DFT results

ordered ZnS₀.₄Se₀.₆ (space group #119) was studied in WC, where its effective mass of electrons equals 0.11 m₀.
GaAlS₃ (space group #9) (biaxially strained by +1.5% in the (001) plane) was studied in GGA-PBE, where its effective mass of electrons equals 0.41 m₀.
Within GGA-PBEsol, Hf₃SnO₈ (space group #123) is found to have an effective mass of electrons of 0.36 m₀.
Within GGA-PBE, ordered Sn₀.₅Si₀.₅C (space group #115) is found to have an effective mass of electrons of 0.31 m₀.
Within GGA-PBE, NaBiSe₂ (space group #166) is found to have an effective mass of electrons of 0.17 m₀.
Within revTPSS, LaYAl2O6 (space group P-3m1) is found to have an effective mass of electrons of 0.38 m₀.
Ba₃HfSn₂O₉ (space group #123) was studied in GGA-PBE, where its effective mass of electrons equals 0.23 m₀.
MgScGaO₄ (space group #160) (biaxially strained by -0.8% in the (0001) plane) was studied in GGA-PBEsol, where its effective mass of electrons equals 0.41 m₀.
Within r²SCAN, Ge2SSe3 (space group C2) (+1.2% biaxial strain in the (001) plane) is found to have an effective mass of electrons of 0.89 m₀.
ordered CdS₀.₈Se₀.₂ (space group #160) (biaxially strained by +0.8% in the (101̄0) plane) was studied in PBE+D3, where its effective mass of electrons equals 0.10 m₀.
Within revPBE, Pb2TiSnO6 (space group Pmm2) (-1.5% biaxial strain in the (100) plane) is found to have an effective mass of electrons of 0.60 m₀.
Cd₂Hg₂Cl₃I₅ (space group #25) (+3% biaxial strain parallel to (001), zero out-of-plane strain) was studied in PBE+D3(BJ), where its effective mass of electrons equals 0.28 m₀.
Ba₇CaHf₈O₂₄ (space group #221) was studied in DFT-LDA, where its effective mass of electrons equals 0.46 m₀.
PZT 50/50 (space group #99) (biaxially strained by -0.5% in the (001) plane) was studied in DFT-LDA (remark: doubtful), where its effective mass of electrons equals 0.79 m₀.
Rb₂CaH₄ (space group #139) (biaxially strained by -1% in the (110) plane) was studied in r²SCAN, where its effective mass of electrons equals 0.78 m₀.
LiSbTe2 (space group R-3m) was studied in PBE+D3, where its effective mass of electrons equals 0.15 m₀.
Ga6Al2TeSe7 (space group P3m1) (+1% biaxial strain in the (10-10) plane) was studied in r²SCAN, where its effective mass of electrons equals 0.49 m₀.
Within GGA-PBEsol, HfSi₅C₆ (space group #156) (remark: doubtful) is found to have an effective mass of electrons of 1.08 m₀.
SrAl₂HfO₆ (space group #155) was studied in GGA-PBEsol, where its effective mass of electrons equals 0.64 m₀.
cubic LaAlO3 (space group Pm-3m) (+1% uniaxial strain along [110]) was studied in GGA-PBEsol, where its effective mass of electrons equals 0.52 m₀.
Within r²SCAN, Ag3SBr (space group R3) (on the lattice of Ag3SI) is found to have an effective mass of electrons of 0.21 m₀.
Within GLLB-SC, Cd₂SeSO₈ (space group #38) (biaxially strained by +0.8% in the (001) plane) is found to have an effective mass of electrons of 0.48 m₀.
Hf2ZrTiO8 (space group P-42m) (+2.4% biaxial strain in the (001) plane, other dimensions held) was studied in r²SCAN (remark: doubtful), where its effective mass of electrons equals 2.89 m₀.
Pb₂Hg₆SeSTe₆ (space group #160) was studied in GGA-PBEsol (remark: doubtful: the gap is so narrow that the bands may be inverted), where its effective mass of electrons equals 0.23 m₀.
ordered CdS₀.₅Se₀.₅ (space group #115) was studied in GGA-PBEsol, where its effective mass of electrons equals 0.08 m₀.
Within GLLB-SC, Ga₃AlP₃As (space group #8) (+3% biaxial strain parallel to (010), zero out-of-plane strain) (remark: doubtful) is found to have an effective mass of electrons of 0.11 m₀.
When SiO2 (amorphous) is measured, the electron mass is 0.5 m_e (film, tunnelling effective mass, thermally grown thin oxide, Fowler-Nordheim tunnelling). Within LAK, alpha-quartz silica (+1% biaxial strain parallel to (0001), zero out-of-plane strain) is found to have an effective mass of electrons of 0.49 m₀.
Within r²SCAN, Sn₄S₂SeTe (space group #6) is found to have an effective mass of electrons of 0.26 m₀.
InGa₃Al₄N₈ (space group #8) (uniaxial strain ε = +1.5% along [001]) was studied in GGA-PBEsol, where its effective mass of electrons equals 0.23 m₀.
Cd₄Mg₂S₃Se₃ (space group #156) was studied in PBEsol+U, where its effective mass of electrons equals 0.13 m₀.
Within rev-vdW-DF2, HfSnO₄ (space group #11) is found to have an effective mass of electrons of 0.42 m₀.
NbS2Cl2 (space group C2/m) (-2.4% uniaxial strain along [100], other dimensions held) was studied in PBE+D3(BJ), where its effective mass of electrons equals 0.88 m₀.